DFT results

1. monoclinic Y2ScAlN4 [C2/m, monoclinic]: PBEsol bulk modulus 189 GPa
2. trigonal In3Ga3N2As4 [P3m1, trigonal]: PET-MAD-S 1.6 (machine-learned potential) bulk modulus 78 GPa
3. Sc2PdGa2 [Amm2]: MACE-MPA-0 (machine-learned potential) bulk modulus 83 GPa
4. rhombohedral Sb6MoO12 [R-3, rhombohedral]: r²SCAN bulk modulus 23 GPa
5. tetragonal TiMn4Mo5 [P4/mmm, tetragonal]: PET-OMat-S (machine-learned potential) bulk modulus 189 GPa
6. tetragonal Lu6Cu2ZnAg3 [I4mm, tetragonal]: PBEsol bulk modulus 84 GPa
7. orthorhombic IrCo5Al6 [Cmmm, orthorhombic]: SevenNet-l3i5 (machine-learned potential) bulk modulus 202 GPa
8. tetragonal Co8Pt [I4/mmm, tetragonal]: EAM (force field) bulk modulus 180 GPa
9. Mn2ZnGa [I4/mmm]: PBEsol bulk modulus 136 GPa
10. Al4GaN4As [I-4m2]: PET-MAD-S 1.6 (machine-learned potential) bulk modulus 162 GPa
11. cubic Au3Ge [Pm-3m, cubic]: r²SCAN bulk modulus 124 GPa
12. cubic BaPt4Ag [F-43m, cubic]: PBEsol bulk modulus 151 GPa